Calculated properties

cubic ruthenium monoaluminide (Pm-3m), free-standing (100) nanofilm (thickness 1.04 nm), 7 atomic layers, both faces Al-terminated, with 5.6 H atoms/nm² adsorbed in an ordered layer on the top face, 300 K, current along [010] by DFT-r2SCAN (remark: not checked against measurements) -> G_ball/W (ΔEF = -0.2 eV) 11.6 G₀/nm, G_ball/W (ΔEF = -0.1 eV) 11.7 G₀/nm, G_ball/W (ΔEF = +0.1 eV) 8.78 G₀/nm, G_ball/W (ΔEF = +0.2 eV) 7.81 G₀/nm
Ir (Fm-3m), free-standing 1.11 nm thick (111) film, 5 atomic layers, with 7.8 H atoms/nm² adsorbed in an ordered layer on the top face, 300 K, current along [10-1] by DFT-r2SCAN (remark: not checked against measurements) -> G_ball/W (ΔEF = -0.2 eV) 21.6 G₀/nm, G_ball/W (ΔEF = -0.1 eV) 21.5 G₀/nm, G_ball/W (ΔEF = +0.1 eV) 20.5 G₀/nm, G_ball/W (ΔEF = +0.2 eV) 19.8 G₀/nm
hexagonal cobalt metal (P6_3/mmc), free-standing (0001) nanofilm (thickness 1.39 nm), 7 atomic layers, 300 K, current along [11-20] by DFT-PBEsol (remark: not checked against measurements) -> ballistic electrical conductance per unit transverse length 21.2 G₀/nm, G_ballistic/A 1.18 ×10¹⁵ S/m², ballistic conductance per unit area relative to bulk 1.06, conductivity normalised by its bulk value at the same constant τ 1.09, ratio of majority-spin to total ballistic conductance 43 %
cubic rhodium aluminide (Pm-3m), free-standing (110) nanofilm (thickness 0.42 nm), 2 atomic layers, 300 K, current along [001] by DFT-r2SCAN (remark: not checked against measurements) -> G_ball/W (ΔEF = -0.2 eV) 5.47 G₀/nm, G_ball/W (ΔEF = -0.1 eV) 5.14 G₀/nm, G_ball/W (ΔEF = +0.1 eV) 4.64 G₀/nm, G_ball/W (ΔEF = +0.2 eV) 4.77 G₀/nm
cubic columbium (Im-3m), free-standing (110) nanofilm (thickness 0.7 nm), 3 atomic layers, 300 K, current along [001] by PBEsol on rescaled r2SCAN geometries (remark: not checked against measurements) -> G_ball/W (ΔEF = -0.2 eV) 16.7 G₀/nm, G_ball/W (ΔEF = -0.1 eV) 16.9 G₀/nm, G_ball/W (ΔEF = +0.1 eV) 15.4 G₀/nm, G_ball/W (ΔEF = +0.2 eV) 14.9 G₀/nm
cubic nickel monoaluminide (Pm-3m), free-standing (111) nanofilm (thickness 0.74 nm), 9 atomic layers, both faces Al-terminated, with 7.1 H atoms/nm² adsorbed in an ordered layer on the top face, 300 K, current along [10-1] by DFT-r2SCAN (remark: not checked against measurements) -> ballistic electrical conductance per unit transverse length 6.47 G₀/nm, G_ballistic/A 0.675 ×10¹⁵ S/m², ballistic conductance per unit area relative to bulk 0.656, conductivity normalised by its bulk value at the same constant τ 0.607, ballistic conductance normalised by that of the bare film for the same transport direction 0.702
Cu (Fm-3m), free-standing 3.03 nm thick (110) film, 24 atomic layers, 300 K, current along [001] by DFT-r2SCAN (remark: not checked against measurements) -> G_ball/W (ΔEF = -0.2 eV) 33.7 G₀/nm, G_ball/W (ΔEF = -0.1 eV) 34.8 G₀/nm, G_ball/W (ΔEF = +0.1 eV) 37.3 G₀/nm, G_ball/W (ΔEF = +0.2 eV) 38.3 G₀/nm
NiSi (Pnma), free-standing 0.84 nm thick (001) film, 12 atomic layers, both faces Si-terminated and cut 0.59 Å above the next Ni layer, with 5.9 O atoms/nm² adsorbed in an ordered layer on the top face, 300 K, current along [100] by RPBE on rescaled r2SCAN geometries (remark: not checked against measurements) -> G_ball/W (ΔEF = -0.2 eV) 4.01 G₀/nm, G_ball/W (ΔEF = -0.1 eV) 4.29 G₀/nm, G_ball/W (ΔEF = +0.1 eV) 4.90 G₀/nm, G_ball/W (ΔEF = +0.2 eV) 5.59 G₀/nm
cubic intermetallic IrAl (Pm-3m), free-standing (110) nanofilm (thickness 4.02 nm), 19 atomic layers, 300 K, current along [001] by PBEsol + non-self-consistent spin-orbit coupling on rescaled r2SCAN geometries (remark: not checked against measurements) -> ballistic electrical conductance per unit transverse length 19.2 G₀/nm, G_ballistic/A 0.370 ×10¹⁵ S/m², ballistic conductance per unit area relative to bulk 1.14, conductivity normalised by its bulk value at the same constant τ 0.889
NiSi2 (Fm-3m), free-standing 1.24 nm thick (111) film, 12 atomic layers, both faces Si-terminated and cut 0.78 Å above the next Ni layer, with 8 O atoms/nm² adsorbed in an ordered layer on the top face, 300 K, current along [1-21] by DFT-r2SCAN (remark: not checked against measurements) -> ballistic electrical conductance per unit transverse length 7.11 G₀/nm, G_ballistic/A 0.443 ×10¹⁵ S/m², ballistic conductance per unit area relative to bulk 0.775, conductivity normalised by its bulk value at the same constant τ 0.614, ballistic conductance normalised by that of the bare film for the same transport direction 0.904
cubic scandium trialuminide (Pm-3m), free-standing (100) nanofilm (thickness 1.02 nm), 5 atomic layers, both faces Al-terminated, 300 K, current along [011] by RPBE on rescaled r2SCAN geometries (remark: not checked against measurements) -> ballistic electrical conductance per unit transverse length 7.21 G₀/nm, G_ballistic/A 0.540 ×10¹⁵ S/m², ballistic conductance per unit area relative to bulk 0.962, conductivity normalised by its bulk value at the same constant τ 0.871
cubic zirconium(III) nitride (Fm-3m), free-standing (100) nanofilm (thickness 0.69 nm), 3 atomic layers, 300 K, current along [001] by DFT-r2SCAN (remark: not checked against measurements) -> ballistic electrical conductance per unit transverse length 8.12 G₀/nm, G_ballistic/A 0.916 ×10¹⁵ S/m², ballistic conductance per unit area relative to bulk 0.872, conductivity normalised by its bulk value at the same constant τ 0.770